At the r2SCAN level, Ir incorporated on the W sublattice in tetragonal BaWO4 (1 in 4) shows a substitution energy of 8.57 eV. At the PET-OMat-S (machine-learned potential) level, Al substituting for Sn (site 2 of 3) in AuCu2Sn3 [P-3m1] (1 in 18) shows a substitution energy of -0.09 eV. According to r²SCAN+D4, S incorporated on the Cl sublattice in K4AuCl3 (potassium gold chloride) [Pm-3m] (1 in 12) has a net spin moment of the cell of 1 μB and a largest spin moment on one atom of 0.794 μB. At the PBEsol level, intermetallic Ag2Cu2Al [P3m1] shows an energy of formation of 0.03 eV/atom. At the PBEsol level, La5YIn6 [Immm] shows a density of states within about 0.4 eV of the Fermi level of 0.719 states/eV per atom, a shear modulus (Hill average) of 22.51 GPa, a Young's modulus (Hill average) of 59.51 GPa, a Poisson's ratio (Hill average) of 0.322, a longitudinal speed of sound in a polycrystal of 3.480 km/s and a transverse speed of sound in a polycrystal of 1.783 km/s. According to r²SCAN+SOC, intermetallic Cu4In [Imma] has a density of states within about 0.2 eV of the Fermi level of 0.292 states/eV per atom. According to r2SCAN, Ga incorporated on the Zn sublattice in intermetallic Ti3WZn2 [P4/mmm] (1 in 8) has a density of states within about 0.4 eV of the Fermi level of 0.781 states/eV per atom. According to PBEsol, intermetallic Mg3PtPd [Cmcm] has an energy of formation of -0.63 eV/atom. At the PET-OMAD-S+D3(BJ) (machine-learned potential) level, Ga5PAs3Sb [Cm] shows an energy of formation of -0.23 eV/atom. According to PBEsol, a HfPo(11-20) slab [P6_3/mmc] (7.4 Å film) has a work function of 3.68 eV. At the PBEsol level, HfSnS3Se [Imm2] (remark: without LO-TO splitting) shows a top optical phonon of 319 cm-1. At the vdW-DF3-opt1 level, Pb incorporated on the Ge sublattice (site 2 of 2) in SrCaRh2Ge2 (strontium calcium rhodium germanide) [P4mm] (25% Pb) shows a density of states within about 0.4 eV of the Fermi level of 0.607 states/eV per atom. At the LDA level, Sn incorporated on the Ge sublattice (next to 2 C and 2 Si) in Ge2Si7C [Imm2] (10% Sn) shows a computed gap between filled and empty levels of 0.023 eV. At the TM level, a (10-10)-oriented film of MgLaPd2Ge2 (magnesium lanthanum palladium germanide) (about 8 Å thick (on the ordered crystal's own axes), with Ni for the outermost Pd) shows a computed band gap of 0.00 eV. According to MVS, the (110) surface of SrMgLaIn [P4mm] (5.6 Å film) has a density of states within about 0.2 eV of the Fermi level of 0.914 states/eV per atom. At the PBEsol+SOC level, intermetallic CaNbIr2Zn [F222] shows a density of states within about 0.4 eV of the Fermi level of 0.542 states/eV per atom. At the HSE06 level, intermetallic Ba2Sr3Al5Sn [P-6m2] shows a density of states within about 0.4 eV of the Fermi level of 0.267 states/eV per atom. According to MS1, Cd8Se3STe4 [Pm] has a mean electron mass of 0.08 m_e. According to LDA, L12 Pt3Sn [Pm-3m] has a density of states within about 0.4 eV of the Fermi level of 0.325 states/eV per atom. According to r2SCAN, intermetallic Hf2Cu3Ga [Fmmm] has a lattice constant a of 6.046 Å, a lattice constant b of 8.422 Å and a lattice constant c of 14.60 Å. At the r2SCAN level, La4SbTe3 [C2/m] shows a volume of 34.5 Å³/atom. At the HSE12s level, MoCl4 (molybdenum chloride) [C2/m] shows a computed band gap of 1.05 eV. At the PBEsol level, Mn2Si3Ge [Amm2] shows a mean distance from Ge to its 10 nearest neighbours of 2.524 Å. According to HSE06, the (10-10) surface of NiAs-type MgSe [P63/mmc] (10.0 Å film) has a computed smallest direct gap of 2.975 eV. Experiment gives bulk MgSe (zincblende, F-43m) a band gap of 4.0 eV.